Calculated properties

According to r²SCAN, Ni on C's site in 4H-SiC (P63mc) (4H polytype, quasi-cubic (k) C site, charge +2, Ni relaxed off the site, like an interstitial beside a vacancy) has a displacement of Ni from the lattice site of 1.32 Å.
At the r²SCAN level, Ni on Si's site in zinc-blende GeSi (F-43m) (ordered model, neutral) (remark: rough, as its electronic state depends on the k-points) shows a displacement of Ni from the lattice site of 0.17 Å.